Computed values

According to DFT-r2SCAN, Hg2Cd [#58] has an average volume per atom of 24 Å³ per atom.
According to r²SCANh, Zn2GaPN4 [#82] has a net magnetization of 0.0 μB/atom.
According to PBEsol, with HSE06's band energies, WBSe3 [#164] (carriers: holes) has an acoustic scattering fraction of the p-type resistivity ρ_ac/ρ (nearest 5%) of 55 % and a valence-band DOS mass m*_DOS based on HSE06 band energies of 0.63 mₑ.
At the DFT-PBEsol level, Sn2AsTe [R-3m] shows a shear modulus of 20 GPa and a Young's modulus of 54 GPa.
At the r²SCAN+U level, Sm4Cu3MoO12 [P21/m] shows a density ρ of 6.59 g cm⁻³ and an E_hull (compound itself excluded from the hull) of 26 meV/atom.
At the DFT-r2SCAN level, Li4RhN2 [#194] shows an incompressibility of 75 GPa.
According to r²SCAN+rVV10, Ba3MgTe2S3 [#176] has a formation energy from the elements of -1.8 eV/atom.
According to r²SCAN+rVV10, Li3Cu3SeS2 [#63] has a formation energy from the elements of -0.8 eV/atom.
According to an independent-particle absorption spectrum (r²SCAN, shifted to HSE06's gap), Cs2LiTaO4 [Pca21] (gap: HSE06, wavelength: 470, thickness: 500) has a calculated absorption onset offset E_onset − E_g of 0.62 eV, an index of refraction at 470 nm of 1.81 and a birefringence at 470 nm of 0.002.
According to PBEsol, for the best-conducting or the mean polarisation, half-Heusler MgCuSn (wavelength: 633, thickness: 10) has a lowest plasmon excitation energy (polarization-averaged or polarized along the best-conducting direction) of 1.83 eV.
At the r²SCAN, with independent particles level, PbTh2O2 [#139] shows an imaginary refractive index k of the film at 365 nm of 2.17 and a 365 nm refractive index (RI) of the film of 2.53.
According to DFT-r2SCAN, CoSbSe [Pbca] has an incompressibility of 112 GPa.
According to DFT-r2SCAN, Ba2TaNbO6 [#225] has a density ρ of 7.73 g cm⁻³, an E_hull (compound itself excluded from the hull) of 18 meV/atom, a cohesive energy (E_coh) of 6.69 eV/atom and a DOS at the Fermi level of 0.21 per eV per atom.
According to DFT-r2SCAN, BeHfO3 [#167] has an incompressibility of 222 GPa.
At the DFT-r2SCAN level, AgScSe2(10-11) [#166] shows a surface energy of 0.4 J/m².
According to Boltzmann equation in r²SCAN, Cs2Se6O12(SeO4) [#143] (temperature: 300) has an average phonon linewidth-to-frequency ratio at room temperature from the Boltzmann transport equation with r2SCAN of 16.87 %.
At the DFT-r2SCAN level, BaVO3 [#194] shows a formation energy from the elements of -3.0 eV/atom.
According to DFT-r2SCAN, VB(112) [#141] has an electron work function of 4.6 eV.
At the DFT-HSE06 level, Ba2InNbO6 [#99] shows a calculated minimum direct band gap of 4.88 eV and a calculated SOC-corrected band gap of 4.41 eV.
At the DFT-r2SCAN level, Li2HfTiIr2GeSi [#160] shows a calculated minimum direct band gap of 1.47 eV.
At the DFT-r2SCAN level, Al4SiTe4(310) [#82] (remark: perhaps lowered by a distortion) shows a surface energy of 0.6 J/m².
At the r²SCAN+U level, lithium niobate-type MgGeO3 shows a density ρ of 5.09 g cm⁻³. Experiment gives MgGeO3 (ilmenite, R-3) a density of 4.97 g/cm³.
According to r²SCAN with the coupling to phonons, Ti2GaN [P63/mmc] has an electronic specific heat coefficient γ calculated with r2SCAN of 5.01 mJ/(mol K²).
According to DFT-r2SCAN, Cs2TiSnW2O8(AsO4)2 [#1] has a shear modulus of 17 GPa and a Young's modulus of 38 GPa.